Calculated properties

When Ag2Bi2O2SeS (space group P4mm, #99) is calculated with r2SCAN, the powder SHG coefficient is 6.88 pm/V, the maximum second-order NLO coefficient d for co-polarized fundamental and SH waves is 10.4 pm/V and the Miller coefficient is 0.008 pm/V.